Ru(0001), with a quarter layer of O in hcp hollows (2×2), surface Ru atom (bonded to H and 9 Ru; 1.2 Å below the adsorbate-free surface's top heavy atom) beside intact adsorbed HexSH, coverage 0.99 per nm² by r2SCAN ΔSCF on r2SCAN+rVV10 geometries (remark: its lab check passed, but had no case like this) → Ru 3d5/2 core-level binding energy (CLBE, Fermi-level reference, aligned to one measured peak) 279.55 eV, ΔEB(Ru 3d5/2) relative to the substrate line -0.44 eV, Ru 3d5/2 XPS shift due to initial-state effects, measured from the substrate's own peak -0.41 eV, final-state component of the Ru 3d5/2 CLS (referenced to the substrate line) -0.03 eV
clean RuAl(110) slab, surface Ru atom (bonded to 6 Al and 4 Ru, and to C and O of the adsorbate; 0.1 Å above the adsorbate-free surface's top heavy atom; one of 3 alike) beside intact adsorbed W(CO)6, coverage 1.00 per nm² by PBEsol ΔSCF on r2SCAN+rVV10 geometries (remark: its lab check passed, but had no case like this; its calibration, in a metal, may not carry over; at best metastable, as a reacted form is lower) → Ru 3d5/2 core-level binding energy (CLBE, Fermi-level reference, aligned to one measured peak) 278.98 eV